{"formula": "CsCl-type AgZn", "case": "-2.25% equibiaxial strain in (001), other strain components zero", "xc": "LAK", "electronic density of states near the Fermi level (within about 0.2 eV) [states/eV per atom]": 0.241, "average Fermi velocity [10⁵ m/s]": 15.06, "average in-plane stress (tensile positive) [GPa]": -4.077}
{"formula": "PdNiSi2", "sg": "P21/m", "xc": "GGA-PBE", "electronic density of states near the Fermi level (within about 0.2 eV) [states/eV per atom]": 0.347}
{"formula": "ordered Hf0.5Zr0.5N", "sg": "P4/nmm, no. 129", "case": "under +2.4% shear between [100] and [001]", "xc": "GGA-PBEsol", "electronic density of states near the Fermi level (within about 0.2 eV) [states/eV per atom]": 0.299, "E_strained − E_unstrained [meV atom⁻¹]": 2.748, "shear stress τ [GPa]": 3.061}
{"formula": "RuNiCu2", "sg": "P4/mmm", "xc": "revPBE", "electronic density of states near the Fermi level (within about 0.2 eV) [states/eV per atom]": 1.368, "average Fermi velocity [10⁵ m/s]": 2.135, "spin polarization P close to the Fermi level [%]": -46.56, "maximum local spin moment [μB]": 0.696}
{"formula": "ordered GaSb0.75As0.25", "sg": "P-43m, no. 215", "case": "+2% uniaxial deformation along [001]", "xc": "PBE+D3(BJ)", "electronic density of states near the Fermi level (within about 0.2 eV) [states/eV per atom]": 0.022}
{"formula": "NiPt2", "sg": "Fm-3m, no. 225", "xc": "TPSS", "electronic density of states near the Fermi level (within about 0.2 eV) [states/eV per atom]": 1.037, "spin polarization P close to the Fermi level [%]": -41.27, "maximum local spin moment [μB]": 0.939}
{"formula": "LiHfZr2", "sg": "Pmm2, no. 25", "case": "P = 6 GPa", "xc": "GGA-PBE", "electronic density of states near the Fermi level (within about 0.2 eV) [states/eV per atom]": 1.125, "average Fermi velocity [10⁵ m/s]": 2.656}
{"formula": "NbW6", "sg": "Fmmm, no. 69", "case": "+0.5% uniaxial deformation along [001]", "xc": "GGA-PBE", "electronic density of states near the Fermi level (within about 0.2 eV) [states/eV per atom]": 0.413, "E_strained − E_unstrained [meV atom⁻¹]": 0.428, "applied uniaxial stress (σ > 0 for tension) [GPa]": 1.708}